a Si dangling bond (backed by one Ge, one O and one Si) near the interface of HfO2/SiO2 on Si0.75Ge0.25(001) strained to Si, 0.6 Å into the Si0.75Ge0.25 from interface 1, the upper (001) face of Si0.75Ge0.25 against SiO2, total charge +1, reaction: Si-H → H in one of that atom's back bonds by HSE (remark: one path at one site in one model; this method missed its lab check) -> ΔE$_{TS}$ vs. neutral passivated site and a hole at the Si$_{0.75}$Ge$_{0.25}$ valence band maximum 2.08 eV